First-principles data

* dried amorphous SiO2, with strained, exposed Si and 1.4 free OH per nm², Cl atom (in Cl3Si; bonded to Si; accepting an H bond from O; one of 3 alike) of reacted SiCl4 (split into Cl3Si (on O) and Cl (on Si)), coverage 0.69 per nm²: r²SCAN ΔSCF on r²SCAN+rVV10 geometries (remark: not checked against measurements; one small patch, and a learned potential made the glass; the surface is metastable, as it has a lower form; other products may be lower) Cl 2p3/2 core-level shift (CLS) from the line of Cl bound to Si in gas-phase SiCl4 -0.56 eV, initial-state contribution to the chlorine 2p3/2 chemical shift from chlorine bonded to silicon in SiCl4 vapour 0.11 eV, final-state relaxation contribution to the Cl 2p3/2 chemical shift from chlorine bonded to silicon in the free SiCl4 molecule -0.67 eV